First-principles data

## cation-codoped polar orthorhombic Hf₀.₅Zr₀.₅O₂ containing Sr (6.25% of cation sites) and Nb (12.5% of cation sites), zero pressure, single Hf₁₃Zr₁₃Nb₄Sr₂O₆₄ SQS realization, uniform (no nucleation or domain walls) switching via Pbcm with through-plane O displacement past the cations
r2SCAN+rVV10 results
mean anion displacement relative to the cations: 0.762 angstrom
effective charge of an anion over its travel: -2.01 e

## cation-codoped polar orthorhombic ZrO₂ containing Ba (3.12% of cation sites) and W (3.12% of cation sites), stress-free, one Zr₃₀BaWO₆₄ SQS, homogeneous ferroelectric reversal along the tetragonal-mediated path
r2SCAN+rVV10 results
mean anion displacement relative to the cations: 0.570 angstrom
effective charge of an anion over its travel: -1.96 e

## wurtzite Al₀.₇₅Sc₀.₂₅N alloyed with Hf at 2.08% of the metal sites and C at 2.08% of the non-metal sites, cell relaxed to zero stress, single Al₃₅Sc₁₂HfCN₄₇ SQS, all units switched together via the layered hexagonal phase
r2SCAN+rVV10 results
mean anion displacement relative to the cations: 1.065 angstrom
effective charge of an anion over its travel: -3.02 e